1. Tl2MgSiTe4 (I-42m): G0W0 with spin-orbit coupling calculated band gap 1.3 eV
2. monoclinic Li<sub>5</sub>As<sub>4</sub> (C2/m): GGA-PBEsol calculated band gap 0.0 eV
3. Pr2ScNbO7 (Imma): HSE (remark: 4f levels left out) calculated band gap 4.3 eV
4. triclinic Hf<sub>8</sub>Zr<sub>7</sub>ReO<sub>32</sub> (P1): HSE calculated band gap 3.1 eV